Simulation summary

With harmonic transition-state theory on optB88-vdW//rev-vdW-DF2, we obtain for the fragmentation of surface-bound SiH3N(CH3)2 into surface-bound N(CH3)2 and SiH3 on NiSi(111) with Ni/Si termination and a pre-existing Si adlayer of 2.6 atoms nm⁻² (slab cell with a surface area of 1.16 nm²) (remark: the same calculation in rev-vdW-DF2 missed its lab check on clean surfaces' barriers; may be too fast, as any rise to the separated fragments isn't counted) a log10 of the forward rate coefficient in s⁻¹ at 200 °C of 8.5, a log10 of the forward rate coefficient in s⁻¹ at 300 °C of 9.2, a log10 of the forward rate coefficient in s⁻¹ at 400 °C of 9.7 and a log10 of the reactive sticking coefficient at 300 °C of -1.2.

Calculations on the elementary step CH2CHCH2O* + O* → CH2CHCHO* + OH* on Ru(0001) with harmonic transition-state theory on optB88-vdW//rev-vdW-DF2 (remark: the same calculation in rev-vdW-DF2 missed its lab check on barriers) yield a common logarithm of the rate constant of the forward reaction in s⁻¹ per site, at 200 °C and unit coverages of -2.8, a common logarithm of the rate constant of the forward reaction in s⁻¹ per site, at 300 °C and unit coverages of 0.1, a common logarithm of the rate constant of the forward reaction in s⁻¹ per site, at 400 °C and unit coverages of 2.1 and a 300 °C reverse rate constant per site at unit coverages, log10(k/s⁻¹) of 1.7.